Computed values

With HSEsol, we obtain for the (100) surface of SnSi2 (I41/amd) (6.1 Å film, hydrogen-capped) an E_vac − E_VBM of 4.9 eV.